formula; symmetry; case; method; remark; result
(10-14)-oriented LiSnTe2 surface; R-3m, rhombohedral; -; r2SCAN+rVV10; -; work function 4.80 eV
C2NbTi; C2/m, monoclinic; -; r²SCAN; -; magnetic moment 0.00 μB per atom
(0001)-oriented Gd6O12W surface; R-3, rhombohedral; -; r²SCAN; with the H2O split; "adsorption energy of H2O on a metal or metalloid ion -1.46 eV; adsorption energy of CO on a metal or metalloid ion less that of H2O 1.16 eV"
B7Fe8Li16MnO32; C2, monoclinic; -; HSE06; -; volume 9.6 Å³ per atom
(11-20)-oriented delafossite-type CuNdO2 surface; -; -; r²SCAN; 4f levels left out; "semilocal ionisation energy 4.10 eV; semilocal electron affinity 1.45 eV"
Ag2ZnGeTe4; I-4; -; r²SCAN; -; formation energy -0.22 eV per atom
BeCdTe2; Pna2_1, orthorhombic; Cu substitutional on Cd (CuCd); the study of a defect (r2SCAN+rVV10, against HSE06's band edges, with one trapped carrier's self-interaction removed); -; defect's formation energy in mid-gap, under the growth that favours it -0.30 eV
Y8MnSc7O24; P-1; (201) surface; r²SCAN; -; ionization energy 5.02 eV
SbSc4Te3; R-3m, rhombohedral; -; r2SCAN+rVV10; -; formation energy -1.27 eV per atom
(11-20)-oriented SSeZn2 surface; P3m1, trigonal; -; r2SCAN+rVV10; -; surface energy 0.54 J/m²
Mg3HgTe4; P-43m; interstitial Cd; r2SCAN+rVV10, against HSE06's band edges; -; "defect's donor level, below the conduction-band bottom 0.25 eV; defect's deepest level, from the nearer band edge 0.25 eV"
AsCu4KS4; P2_1, monoclinic; -; HSE06; -; "calculated least direct gap 2.29 eV; calculated band gap with spin-orbit coupling 2.23 eV"